Mo5Si3 in P63/mcm was studied in r²SCAN, where its D(EF) equals 0.83 per eV per atom.

Within r²SCAN, orthorhombic Ti12SnBi3 in Pmmm is found to have a D(EF) of 0.76 per eV per atom.

monoclinic Ta2CoNi6 in C2/m was studied in r²SCAN, where its D(EF) equals 0.72 per eV per atom.

orthorhombic Zr6Ru5Cu in Immm was studied in r²SCAN, where its D(EF) equals 0.38 per eV per atom.

orthorhombic Hf2Zn2In in Cmmm was studied in r²SCAN, where its D(EF) equals 0.38 per eV per atom.

Within r²SCAN, rhombohedral Y3Ir8Cu in R3m is found to have a D(EF) of 0.82 per eV per atom.

monoclinic K3NpSn2Se6 in C2/m was studied in r²SCAN+rVV10, where its D(EF) equals 0.32 per eV per atom.

Within r²SCAN, LaCu2Sn in Pmmn is found to have a D(EF) of 0.43 per eV per atom.

Sr2Zn3Ga4Sn in P-4m2 was studied in r²SCAN, where its D(EF) equals 0.27 per eV per atom.

Li6CeU2N6 in P-3 was studied in r²SCAN, where its D(EF) equals 0.34 per eV per atom.

Within r²SCAN, YAu2Ga2 in P4/nmm is found to have a D(EF) of 0.41 per eV per atom.

tetragonal TiNb2Au in P4mm was studied in r²SCAN, where its D(EF) equals 0.89 per eV per atom.